Computed values

Compound	Space group	System	Functional	Remark	Phonon frequency (below which 50% of the heat is carried) [THz]	Phonon mean free path (below which 50% of the heat is carried) [nm]
4H-SiC	-	Ga replacing C (Ga_C), 4H, h-site C, charge state 0, 1 unpaired electron(s), 1×10²⁰ cm⁻³, 300 K, RTA	PBEsol (partly with r2SCAN force constants) + T-matrix and Boltzmann transport	the same calculation in r2SCAN missed its lab check; leaves out scattering by the defect's spin or reorientation; rough, as its electronic state depends on the k-points; sensitive to a small gap between the defect's levels	2.3	1300
α-Al2O3	R-3c	vanadium replacing Al, charge state +2, free-carrier scattering neglected, defect concentration 1 × 10²⁰ cm⁻³, T = 300 K, RTA	HSE06 (partly with r2SCAN force constants) + T-matrix and Boltzmann transport	the same calculation in r2SCAN missed its lab check on dopants that give free carriers; the defect's scattering is probably a little low	4.1	60
c-In2O3	-	Si in an interstitial position (Si_i), charge state +4, free-carrier scattering neglected, defect concentration 1 × 10²⁰ cm⁻³, T = 300 K, RTA	PBEsol (partly with r2SCAN force constants) + T-matrix and Boltzmann transport	the same calculation in r2SCAN missed its lab check on dopants that give free carriers; the defect's scattering is probably a little low	1.1	170
zinc-blende BP	-	Na replacing B (Na_B), charge state +1, 1 unpaired electron, off-center Na, free-carrier scattering neglected, defect concentration 1×10²⁰ cm⁻³, T = 300 K, RTA	r2SCAN + T-matrix and Boltzmann transport	this method missed its lab check on dopants that give free carriers; leaves out scattering by the defect's spin or reorientation; rough, as its spin state depends on the k-points; rough, as an atom is too loosely held to be harmonic; its structure depends on the supercell's size	5.3	140
zincite (ZnO)	-	Ni in an interstitial position (Ni_i), charge state +2, 2 unpaired electrons, free-carrier scattering neglected, defect concentration 1 × 10²⁰ cm⁻³, T = 300 K, RTA	PBEsol (partly with r2SCAN force constants) + T-matrix and Boltzmann transport	the same calculation in r2SCAN missed its lab check on dopants that give free carriers; the defect's scattering is probably a little low; leaves out scattering by the defect's spin or reorientation	1.6	170
zinc-blende GaP	-	Ru replacing Ga (Ru_Ga), charge state +1, free-carrier scattering neglected, defect concentration 1 × 10²⁰ cm⁻³, T = 300 K, RTA	r2SCAN + T-matrix and Boltzmann transport	this method missed its lab check on dopants that give free carriers; the defect's scattering is probably a little low	1.9	780
wurtzite AlN	P63mc	Co in an interstitial position (Co_i), charge state +1, 2 unpaired electrons, free-carrier scattering neglected, defect concentration 1 × 10²⁰ cm⁻³, T = 300 K, RTA	PBEsol (partly with r2SCAN force constants) + T-matrix and Boltzmann transport	the same calculation in r2SCAN missed its lab check on dopants that give free carriers; the defect's scattering is probably a little low; leaves out scattering by the defect's spin or reorientation	3.4	260